Simulation summary

Within MACE-MPA-0 (machine-learned potential), a neutral Nb vacancy (site 3 of 3) in TiNb5Mo6 in Immm (24-atom cell, from the pure elements) is found to have a formation energy E_f of 4.32 eV.